Task: estimate the DFT (r2SCAN) result for Ti5Zn2Ga5 (space group C2/m).
Answer: lattice parameter a 13.65 Å, b-axis lattice constant 4.082 Å and c-axis lattice parameter 8.509 Å

Q: What does PET-MAD-S 1.6 (machine-learned potential) give for CsRb4F5 (space group C2/m)?
A: The ΔEf is -2.89 eV/atom.

Task: estimate the TPSS result for Ba4Sr2AlGaO2 (space group I4/mmm).
Answer: DOS within ~0.4 eV of EF 0.679 states/eV per atom

Q: What does PET-MAD-S 1.6+D3(BJ) (machine-learned potential) give for FrSnAs (space group P6_3mc)?
A: The ΔEf is -0.45 eV/atom.

Q: What does HSE06+D3 give for Sn3PtS8 (space group P2/m)?
A: The calculated Eg is 2.43 eV.

Q: What does DFT (r2SCAN) give for the (001) surface of Hf4NbN4 (space group I4/m) (6.8 Å film)?
A: The ⟨dNN⟩ is 2.184 Å, the height difference between the highest and lowest nuclei in the film is 4.687 Å and the shortest interatomic distance is 2.160 Å.

Task: estimate the DFT (r2SCAN) result for a neutral Zr vacancy (site 1 of 3) in Hf2Zr4CN5 (space group Pmmm) (48-atom cell).
Answer: DOS within ~0.4 eV of EF 0.272 states/eV per atom

Task: estimate the DFT (r2SCAN) result for Ti3Ru (110) (space group P4/mmm) (film thickness 6.4 Å).
Answer: workfunction 4.26 eV

Task: estimate the hybrid DFT (HSE06) result for a slab model of the (010) surface of Ta3Mo2Rh (t_film ≈ 13 Å, surface ∥ parent {110}_cubic).
Answer: DOS within ~0.2 eV of EF 0.545 states/eV per atom

Task: estimate the hybrid DFT (HSE06) result for Ag2HgGeS3Se (010) (space group Cm) (film thickness 4.0 Å).
Answer: electron affinity 3.70 eV

Q: What does GAM give for an In dopant on an Al site in Ca3Al2Si2 (space group C2/m) (on 1 of 10 sublattice sites) (remark: doubtful: it includes the strain energy of another functional's geometry)?
A: The substitutional energy is -0.18 eV.

Q: What does hybrid DFT (HSE06) give for RuSeTe (001) (space group P2_13) (film thickness 6.2 Å)?
A: The ⟨dNN⟩ is 2.465 Å, the height difference between the highest and lowest nuclei in the film is 4.614 Å and the shortest interatomic distance is 2.396 Å.

Q: What does DFT-PBEsol give for the (010) surface of TiMo3 (space group P21/m) (4.4 Å film)?
A: The specific surface energy is 2.89 J m-2.

Q: What does DFT (r2SCAN) give for HfNb2B4 (010) (space group Immm) (film thickness 8.3 Å)?
A: The DOS within ~0.2 eV of EF is 0.522 states/eV per atom.

Task: estimate the DFT (r2SCAN) result for Tl16AlGa (space group C2/m).
Answer: DOS within ~0.4 eV of EF 0.461 states/eV per atom, maximum phonon frequency at Γ (simulation cell) 108.2 cm-1 and mixing enthalpy with respect to I4/mmm Tl8Al and I4/mmm Tl8Ga -0.272 meV atom⁻¹

Task: estimate the r²SCAN+rVV10 result for the (11-20) surface of KTaO3 (space group R-3) (10.9 Å film).
Answer: calculated Eg 4.95 eV
Experiment gives bulk KTaO3 (perovskite) a band gap of 3.5 eV (indirect).

Task: estimate the DFT-PBEsol result for a Sb dopant on a W site in a sheet of WSe2 (on 1 of 12 sublattice sites).
Answer: workfunction 4.88 eV

Q: What does SevenNet-l3i5 (machine-learned potential) give for a neutral O interstitial in Ca2MgZnBi4 (space group I-4m2) (32-atom cell, from the pure elements)?
A: The ΔEf is -3.14 eV.

Q: What does SevenNet-l3i5 (machine-learned potential) give for the neutral F interstitial in GaAl3As3Sb (space group Pmm2) (32-atom cell, chemical potentials of the pure elements)?
A: The ΔEf is -3.32 eV.

Task: estimate the SevenNet-0 (machine-learned potential) result for a Sn dopant on a Ge site in BaAl2Ge2 (space group I4/mmm) (on 1 of 10 sublattice sites) (remark: doubtful: it relaxed to a cell whose proportions differ from the given one's by over 8%).
Answer: substitutional energy 0.22 eV

Task: estimate the hybrid DFT (HSE06) result for Zr3Nb2Ge3 (space group P6_3/mcm).
Answer: DOS within ~0.4 eV of EF 0.448 states/eV per atom

Q: What does r²SCAN+SOC give for Ti8Ge4AlSnPb2 (space group C2/m)?
A: The DOS within ~0.4 eV of EF is 0.596 states/eV per atom.

Q: What does hybrid DFT (HSE06) give for VPd5Cu4 (space group P4/mmm)?
A: The DOS within ~0.2 eV of EF is 0.278 states/eV per atom, the spin polarization P close to the Fermi level is 27.51 % and the largest local magnetic moment (spin contribution) is 2.263 μB.

Q: What does HISS give for the neutral In vacancy (site 1 of 2) in Sc3In3Ga2N8 (space group C2/m) (48-atom supercell)?
A: The calculated width of the largest electronic gap close to EF is 1.441 eV, the calculated E_gap (HOMO-LUMO) is 0.000 eV, the total spin magnetic moment of the cell is 3 μB and the largest local magnetic moment (spin contribution) is 0.674 μB.